DFT results

According to r2SCAN, In4C (Pm-3m) has a net magnetic moment of 0.00 μB/atom. At the PBEsol level, Ti4CrFeC4H2 (P4mm) shows a net magnetic moment of 0.05 μB/atom. At the r2SCAN level, trigonal BaNi9 (P-3) (remark: the magnetic order is undecided) shows a net magnetic moment of 0.64 μB/atom. At the r2SCAN level, orthorhombic CoNi5Si3 (Pnma) shows a net magnetic moment of 0.00 μB/atom. According to r2SCAN, Nb4Si3 (C2/c) has a net magnetic moment of 0.00 μB/atom. According to r²SCAN+rVV10, VAs (P63/mmc) has a net magnetic moment of 0.00 μB/atom. According to r²SCAN+U+rVV10, monoclinic BaCuO2 (C2) has a net magnetic moment of 0.00 μB/atom. At the r2SCAN level, monoclinic ScTiPt2 (Cm) shows a net magnetic moment of 0.00 μB/atom. At the HSE06 level, Ac5Ge8 (Ama2) shows a net magnetic moment of 0.00 μB/atom. At the r²SCAN+U level, VO2 (Cmcm) shows a net magnetic moment of 0.00 μB/atom. At the r2SCAN level, Na2Be2Ni7ScAl12O36 (P3) (remark: the magnetic order is undecided) shows a net magnetic moment of 0.05 μB/atom. According to r²SCAN+rVV10, orthorhombic Fe2CO2F6 (Ima2) has a net magnetic moment of 0.00 μB/atom.